{"compound": "Ni4ZnGa3", "space_group": "P4/mmm, tetragonal", "method": "r²SCAN", "per-atom electron population of the occupied Ni(3d) states": 9.0, "occupied Ni 3d band center relative to the Fermi level [eV]": -2.11, "per-atom electron population of the occupied Zn(3d) states": 9.9, "occupied Zn 3d band center relative to the Fermi level [eV]": -7.68, "per-atom electron population of the occupied Ga(4s) states": 1.1, "occupied Ga 4s band center relative to the Fermi level [eV]": -7.81}